Computed values

We ran RPBE//r²SCAN+rVV10 on the reaction Zr* + F* + CH3OH(g) → Zr(OCH3)* + HF(g) at a top Zr atom (originally bonded to already come out onto the surface, 6.4 Å from its site, and has 6 F) on fluorine-terminated m-ZrO2(-111) with a F surface density of 18.0 nm⁻² (1.33 nm² cell of a rebuilt version of the surface) (remark: not checked against measurements; includes a rearrangement of the surface; the surface has many rebuilt forms, and lower ones may exist; the surface is metastable, as it has a lower form) and found that its reaction energy of ligand uptake is 2.51 eV.
We ran r²SCAN ΔSCF on r²SCAN+rVV10 geometries on an O atom (in CO2; bonded to C, and to Si of the surface) of reacted CO2 (turned into C2H3O2 (with CH3 from the slab, on Si)) on amorphous SiO2 with a surface Si-CH3 density of 4.1 nm⁻² (adsorbed at an areal density of 0.69/nm²) (remark: its lab check passed, but had no case like this; one small patch, and a learned potential made the glass; other products may be lower) and found that its O 1s core-level binding energy (CLBE, from the surface's pre-adsorption vacuum level, aligned to one measured peak) is 537.92 eV, its ΔE_B(O 1s) relative to the substrate line is 0.59 eV, its initial-state term of ΔE_B(O 1s) relative to the substrate line is 0.56 eV and its relaxation contribution to the O 1s chemical shift with respect to the substrate peak is 0.03 eV.
We ran ωB97M-V/C-PCM//B3LYP-D4 on the aqueous cleavage of the Sn-O bond of Sn(CH3)(OH)2-OSn(OH)2CH3 (a cluster model of a tin-oxo resist) by acetic acid (1 M etchant, 3 more waters treated explicitly, bond from the metal to the incoming group forms first) (remark: this method missed its lab check; no saddle was found, so a constrained structure stands in for it; includes the metal's uptake of water; the metal may hold too few waters; forms with a further bridge, which can be much lower, were left out) and found that its ΔG_TS1 relative to the sum of the isolated reactants (Sn–O bond making, T = 25 °C) is -0.5 kJ/mol and its Gibbs energy of the second transition state relative to the separated reactants (Sn-O forms and Sn-O breaks, 25 °C) is -11.2 kJ/mol.
We ran scalar-relativistic r²SCAN on the isolated neutral Sc–Br diatomic system (lowest-lying state found, measured from the free-atom dissociation limit) (remark: not checked against measurements) and found that its pair potential V(r) at r = 0.25 Å is 7970.4 eV, its pair potential V(r) at r = 0.3 Å is 5199.9 eV, its pair potential V(r) at r = 0.35 Å is 3598.0 eV, its pair potential V(r) at r = 0.4 Å is 2558.5 eV, its pair potential V(r) at r = 0.45 Å is 1794.4 eV and its pair potential V(r) at r = 0.5 Å is 1292.3 eV.
We ran ωB97X-D3(BJ) on the gas-phase reaction Si(CH3)2(N(CH3)2)2 + C6H5OH → Si(CH3)2(OC6H5)(N(CH3)2) + HN(CH3)2 (second reactant: a molecular model of a phenolic hydroxyl; surface modeled: an oxidised carbon mask, or a resist) and found that its reacting Si-N bond length in reactant 1 is 1.73 Å, its Mayer bond order in reactant 1 of the Si–N bond involved in the reaction is 1.09, its atomic charge of Si in the first reactant from Hirshfeld population analysis is 0.43 e, its length of the hydrogen–oxygen bond that reacts in the second reactant is 0.96 Å and its Mayer bond order of the reacting H-O bond in the second reactant is 0.96.
We ran ωB97M-V//ωB97X-D3(BJ) on the reaction CBr2I(g) + e⁻ → CBrI⁺(g) + Br(g) + 2e⁻ (remark: not checked against measurements) and found that its thermochemical threshold at 0 K is 10.82 eV.
We ran DD-RSH-CAM on In_Al in Al7BN8 (space group #8) (ordered-alloy cell, site 4b, N coordination number 4, mean interatomic distance to these N atoms 1.90 Å) and found that its In–N nearest-neighbour bond length for charge 0 is 2.06 Å, its distance of the In atom from the lattice site, charge 0 is 0.03 Å, its In–N nearest-neighbour bond length for charge -1 is 2.10 Å, its distance of the In atom from the lattice site, charge -1 is 0.15 Å, its In–N nearest-neighbour bond length for charge -2 is 2.14 Å and its distance of the In atom from the lattice site, charge -2 is 0.22 Å.
When defective monoclinic Hf0.25Zr0.75O2 (P21/c) containing non-charge-compensated O vacancies, 6.25% of O sites (cell and ions relaxed to zero stress, single Zr24Hf8O60 SQS cell) is calculated with PBEsol (remark: not checked against measurements), the mean strain-clamped static permittivity, electronic plus ionic is 21.3, the orientationally averaged ε_∞ is 6.72, the lowest eigenvalue of the clamped static dielectric tensor is 17.2, the intermediate principal static dielectric constant (strain-clamped) is 22.1 and the highest principal static relative permittivity at constant strain is 24.6.